DFT results

YCu2Al2 (space group #139) by r2SCAN meta-GGA → mean net atomic charge of Y from Bader analysis 1.72 e, mean net atomic charge of Cu from Bader analysis -2.00 e, mean net atomic charge of Al from Bader analysis 1.14 e
Y2Ni4InSi3 (space group #115) by r2SCAN meta-GGA → mean net atomic charge of Y from Bader analysis 1.75 e, mean net atomic charge of Ni from Bader analysis -0.74 e, mean net atomic charge of In from Bader analysis 0.13 e, mean net atomic charge of Si from Bader analysis -0.23 e
RbRa4O5 (space group #12) by r2SCAN meta-GGA → mean net atomic charge of Rb from Bader analysis 0.80 e, mean net atomic charge of Ra from Bader analysis 1.54 e, mean net atomic charge of O from Bader analysis -1.39 e
Ba2CoInO5 (space group #4) by r²SCAN+U → mean net atomic charge of Ba from Bader analysis 1.56 e, mean net atomic charge of Co from Bader analysis 1.55 e, mean net atomic charge of In from Bader analysis 1.84 e, mean net atomic charge of O from Bader analysis -1.30 e
Cs3Rb2PuO6 (space group #12) by r²SCAN+U → mean net atomic charge of Cs from Bader analysis 0.82 e, mean net atomic charge of Rb from Bader analysis 0.84 e, mean net atomic charge of Pu from Bader analysis 2.70 e, mean net atomic charge of O from Bader analysis -1.14 e
YScInAl (space group #216) by r2SCAN meta-GGA → mean net atomic charge of Y from Bader analysis 1.34 e, mean net atomic charge of Sc from Bader analysis 1.32 e, mean net atomic charge of In from Bader analysis -1.40 e, mean net atomic charge of Al from Bader analysis -1.27 e
NiCu6Zn12 (space group #148) by r2SCAN meta-GGA → mean net atomic charge of Ni from Bader analysis -0.30 e, mean net atomic charge of Cu from Bader analysis -0.19 e, mean net atomic charge of Zn from Bader analysis 0.12 e
Sc2MgSn2 (space group #127) by r2SCAN meta-GGA → mean net atomic charge of Sc from Bader analysis 1.41 e, mean net atomic charge of Mg from Bader analysis 1.28 e, mean net atomic charge of Sn from Bader analysis -2.06 e
Sr2Ir3Zn9 (space group C2/c) by r2SCAN meta-GGA → mean net atomic charge of Sr from Bader analysis 1.37 e, mean net atomic charge of Ir from Bader analysis -1.36 e, mean net atomic charge of Zn from Bader analysis 0.15 e
Ti3SnB (space group #221) by r2SCAN meta-GGA → mean net atomic charge of Ti from Bader analysis 1.26 e, mean net atomic charge of Sn from Bader analysis -1.52 e, mean net atomic charge of B from Bader analysis -2.27 e
SrPd3B (space group #221) by r2SCAN meta-GGA → mean net atomic charge of Sr from Bader analysis 1.37 e, mean net atomic charge of Pd from Bader analysis -0.43 e, mean net atomic charge of B from Bader analysis -0.08 e
C9H10O2 (space group #4) by r²SCAN+rVV10 → mean net atomic charge of C from Bader analysis 0.16 e, mean net atomic charge of H from Bader analysis 0.11 e, mean net atomic charge of O from Bader analysis -1.25 e
Au8In3 (space group C2/m) by r2SCAN meta-GGA → mean net atomic charge of Au from Bader analysis -0.34 e, mean net atomic charge of In from Bader analysis 0.90 e
W2Ir5Pd (space group #38) by r2SCAN meta-GGA → mean net atomic charge of W from Bader analysis 1.31 e, mean net atomic charge of Ir from Bader analysis -0.48 e, mean net atomic charge of Pd from Bader analysis -0.23 e
C10H10ClFN2OS (space group P-1) by r²SCAN+rVV10 → mean net atomic charge of C from Bader analysis 0.32 e, mean net atomic charge of H from Bader analysis 0.17 e, mean net atomic charge of O from Bader analysis -1.23 e, mean net atomic charge of N from Bader analysis -1.33 e, mean net atomic charge of S from Bader analysis 0.03 e, mean net atomic charge of Cl from Bader analysis -0.31 e
CaCu2S2 (space group #141) by r2SCAN meta-GGA → mean net atomic charge of Ca from Bader analysis 1.54 e, mean net atomic charge of Cu from Bader analysis 0.39 e, mean net atomic charge of S from Bader analysis -1.15 e